A (010)-oriented surface of In2GaAlAs4 [Cm] (8.3 Å thin film) was studied in HSE06@PBE, where its E_vac − E_CBM equals 3.70 eV.
Within DFT (PBEsol), a (110)-oriented surface of SnGeTe2 [P4/mmm] (12.2 Å thin film) is found to have an E_vac − E_CBM of 3.85 eV.
Within rSCAN, the (001) surface of MgO [Fm-3m] (8.4 Å film) is found to have an E_vac − E_CBM of 1.32 eV. In experiments on MgO (rocksalt, Fm-3m), the electron affinity is 0.85 eV (300 K).
A (110)-oriented surface of chalcopyrite zinc tin diphosphide [I-42d] (4.0 Å thin film) was studied in DFT (PBEsol), where its E_vac − E_CBM equals 4.29 eV. Measurements on ZnSnP2 (chalcopyrite, I-42d) find an electron affinity of 4.25 eV.
A sheet of Mg4I3Br5 was studied in DFT-LDA, where its E_vac − E_CBM equals 2.70 eV.
Within DFT (PBEsol), a (100)-oriented surface of TiBrCl [P4/nmm] (4.6 Å thin film) is found to have an E_vac − E_CBM of 3.43 eV.
The (11-20) surface of ScInAl2N4 [P3m1] (6.6 Å film) was studied in r2SCAN+D3(BJ), where its E_vac − E_CBM equals 3.13 eV.
Within DFT (PBE), a (110)-oriented surface of NbNO [I4_1md] (4.2 Å thin film) is found to have an E_vac − E_CBM of 4.48 eV.
A (11-20)-oriented surface of HgZrS3 [R-3c] (6.6 Å thin film) was studied in WC, where its E_vac − E_CBM equals 5.24 eV.
The (001) surface of TiGe2O6 [C2] (17.6 Å film) was studied in revTPSS, where its E_vac − E_CBM equals 4.02 eV.
An atomically thin sheet of Bi3SbTe6 was studied in HSE06@PBE, where its E_vac − E_CBM equals 4.28 eV.
A (10-10)-oriented surface of wurtzite mercury(II) telluride (16.0 Å thin film) was studied in DFT (PBE), where its E_vac − E_CBM equals 4.74 eV. Experiment gives HgTe (F-43m) an electron affinity of 5.5 eV.